First-principles data

Q: What does HSE06 give for monoclinic K₂SCl₆ (C2/m)?
A: The atomic volume is 27 Å^3/atom.

Q: What does PET-MAD-S 1.6 (machine-learned potential) give for trigonal V₂W (P-3m1)?
A: The elastic stiffness constant C44 is 70.12 GPa, the Poisson's ratio (Hill) is 0.349, the aggregate compressional wave velocity VP is 4.832 km/s, the transverse acoustic velocity vT in polycrystalline form is 2.328 km/s and the Debye temperature from elastic constants is 320.2 K.

Task: estimate the r2SCAN result for LiSbAs2 (I-42d).
Answer: min. optical phonon freq. at Γ (imag. as negative) 46.96 cm-1

Task: estimate the r2SCAN result for monoclinic BaSrMgP₂ (Cm).
Answer: direction-averaged optical dielectric constant 7.199 and isotropically averaged refractive index n(λ → ∞) 2.683